eta2-AlCu (space group C2/m), started as P-1
functional: DFT-r2SCAN
density of states N(E) averaged over approximately E_F ± 0.2 eV: 0.199 states/eV per atom
total energy with respect to the C2/m structure: -0.60 meV/atom

Cs₂S (space group #136)
functional: rev-vdW-DF2
calculated electronic band gap: 0.74 eV

ordered Zr₀.₅Ti₀.₅O₂ (space group #12)
functional: DFT-PBEsol
average electron effective mass: 1.86 m_0

rhombohedral GeSe (space group #160)
functional: PW91
G_VRH: 24.90 GPa
VRH-averaged elastic modulus E: 61.11 GPa
elastic stiffness coefficient c11: 98.11 GPa
elastic stiffness coefficient c12: 24.74 GPa
elastic stiffness coefficient c13: 22.57 GPa

Sc₂AsPO₈ (space group #119)
functional: DFT-PBEsol
mean atomic volume: 11.1 Å³/atom

Ga₂AlP₂As (space group #156), +2% uniaxial strain along [1-100]
functional: HSE06@PBE
calculated electronic band gap: 2.05 eV

VRuB (space group #51)
functional: DFT-PBE
mean atomic volume: 10.8 Å³/atom

ZrV₅CN₅ (space group #156)
functional: DFT-PBEsol
ΔE_f: -1.13 eV atom⁻¹

HfNb2N3 (space group P2/m)
functional: AM05
density of states N(E) averaged over approximately E_F ± 0.4 eV: 0.406 states/eV per atom

AlBNAs (space group P-6m2), +1% biaxial strain in the (0001) plane
functional: PBE+D3
mean atomic volume: 16.0 Å³/atom

CdSn5S6 (space group Pm), -0.75% biaxial strain in the (010) plane
functional: HSEsol
calculated lowest direct bandgap: 1.183 eV

rhombohedral Ba₂BiTaO₆, +2% uniaxial strain along [1-100]
functional: DFT-PBE
remark: doubtful: the cells may differ in a second way, such as a distortion that only some of them made, so their differences needn't come from the stated change
c-axis lattice parameter: 14.82 Å
density: 7.790 g/cm3
avg. NN distance r_NN: 2.196 Å
minimum distance from Bi to its nearest neighbors: 2.369 Å
distance from bismuth to the furthest atom in its first coordination sphere: 2.389 Å
mean transverse strain ε_trans: -0.725 %